First-principles data

MgO2 [Pa-3], Ga substituting for Mg, 1 in 16
functional: DFT (r2SCAN)
substitution energy E_sub: 4.23 eV

MgZn2-type Mg2Ba (10-10) surface, 17.0 Å thick film
functional: DFT (r2SCAN)
calculated band gap E_g: 0.00 eV

In7Ni3 [Im-3m], neutral vacant indium site (7-fold site), supercell of 40 atoms, under nickel-rich conditions
functional: r2SCAN+rVV10
E_f: 1.03 eV

wurtzite-stannite ZnAg2SiS4
functional: DFT (PBEsol)
lowest optical-branch frequency at the BZ center (negative for an imaginary mode): 36.34 1/cm